First-principles data

Formula; Symmetry; Case; Theory; Remark; Result
ordered In0.125Ga0.875Sb; Cm; Bi(Sb) (site 8 of 8), 1 in 24; r2SCAN meta-GGA; -; "lattice constant a 7.581 Å; lattice constant b 4.379 Å; lattice constant c 28.77 Å; mean distance from the doped site to its 4 nearest neighbours 2.729 Å; change in volume per atom 0.510 %"
YScPd4Sn2; R-3m; (11-20) surface, 4.6 Å film; DFT-LDA; -; work function 3.50 eV
SrZrPI(11-20) surface; R3m; 4.0 Å film; GGA-PBEsol; -; work function 2.77 eV
Pt9CuZn2; P4/mmm; -; mTASK; -; density of states within about 0.4 eV of the Fermi level 0.694 states/eV per atom
Ca2YGa6(10-10) surface; P6/mmm; 12.7 Å film; HSE06 hybrid DFT; doubtful: it includes the strain energy of another functional's geometry; surface energy 0.95 J/m²
RbO3; P21/c; -; HSE06 hybrid DFT; -; density of states within about 0.4 eV of the Fermi level 0.504 states/eV per atom
Ag8In3; C2/m; (100) surface, 13.5 Å film; DFT-LDA; -; density of states within about 0.2 eV of the Fermi level 0.329 states/eV per atom
Ti3B3N; Cmcm; -; r²SCAN+D3(BJ)-ATM; -; volume 9.3 Å³ per atom
Mo2O2I7Cl; P1; -; r²SCAN+rVV10; -; volume 29.8 Å³ per atom
BaCuSn(010) surface; C2/m; 4.4 Å film; r²SCAN+SOC; -; surface energy 0.82 J/m²
MoIr3Al2; P4/mmm; (110) surface, 12.2 Å film; r²SCAN+SOC; -; surface energy 2.63 J/m²
La3YSb4; Cmmm; neutral He interstitial, 32-atom cell; N12; -; density of states within about 0.4 eV of the Fermi level 0.220 states/eV per atom
WC-type zirconium monotelluride; -; Pb(Zr), 1 in 18; rMS-RPBEl; doubtful: it includes the strain energy of another functional's geometry; substitution energy 3.12 eV
YCuS2; Pnma; As(S) (4-fold site), 1 in 16; WC; doubtful: the moment doesn't fit the electron count, so bands are partly filled on this k-mesh; "net spin moment of the cell 0.709 μB; largest spin moment on one atom 0.321 μB"
magnesium telluride(010) surface; Pmmn; 14.0 Å film; r2SCAN meta-GGA; -; electron affinity 2.95 eV
Rb2ZnAsH; P21/m; Al substituting for Zn, 1 in 6; DFT-LDA; -; "net spin moment of the cell 1 μB; largest spin moment on one atom 0.356 μB"
CaScCu2Ge2(11-20) surface; P-3m1; 8.4 Å film; GGA-PBEsol; -; work function 3.89 eV
KAuCl2; P63/mmc; (11-20) surface, 12.4 Å film; MS1; -; computed band gap 3.86 eV
silicon(IV) oxide; P212121; Au(Si) (site 2 of 2), 1 in 16; r2SCAN meta-GGA; -; "mean distance from the doped site to its 4 nearest neighbours 1.925 Å; change in volume per atom -0.123 %"
SrTeF6; C2/m; (100) surface, 8.9 Å film; PET-MAD-S 1.6 (machine-learned potential); -; surface energy 0.11 J/m²
Y2ScGa6; P6/mmm; -; MACE-MPA-0 (machine-learned potential); -; lowest optical phonon at the zone centre (negative if imaginary) 39.41 cm⁻¹
delta-AuSn; P63/mmc; Bi substituting for Au, 1 in 16; LAK; -; density of states within about 0.4 eV of the Fermi level 0.366 states/eV per atom
AgZn2Ga; R3m; (11-20) surface, 8.7 Å film; r2SCAN meta-GGA; doubtful: it includes the strain energy of another functional's geometry; surface energy 0.74 J/m²
PdAu12Ag3; P4/mmm; neutral V(Au) (site 5 of 5), 32-atom cell, from the pure elements; GGA-PBEsol; -; formation energy 0.70 eV
Bi3AsSe3; P21/m; (010) surface, 6.3 Å film; DFT-LDA; -; ionization potential 4.73 eV
AgTeF6; Fm-3m; neutral V(Ag), 32-atom cell; DFT-LDA; -; density of states within about 0.4 eV of the Fermi level 0.185 states/eV per atom
In3Te2; R-3m; (11-20) surface, 4.3 Å film; r2SCAN meta-GGA; -; computed band gap 0.00 eV
lithium niobite; P63/mmc; Ir(Li), 12.5% Ir; r2SCAN meta-GGA; -; "lattice constant a 2.918 Å; lattice constant c 10.80 Å; mean distance from the doped site to its 6 nearest neighbours 2.301 Å; change in volume per atom 4.586 %"
ordered Mg0.5Cd0.5S(100) surface; P-4m2; 6.1 Å film; r²SCAN+D4; -; surface energy 0.68 J/m²
ordered Cs0.5Na2.5Bi; P3m1; neutral Na(Bi) (11-fold site), 32-atom cell; GGA-PBEsol; doubtful; "net spin moment of the cell 0.250 μB; largest spin moment on one atom 0.004 μB"
Sc4FeRh3; I4/mmm; -; GGA-PBEsol; -; lowest optical phonon at the zone centre (negative if imaginary) 141.6 cm⁻¹
CuZrBr6; C2; neutral H(i), 32-atom cell, from the pure elements; rVV10; -; formation energy -0.10 eV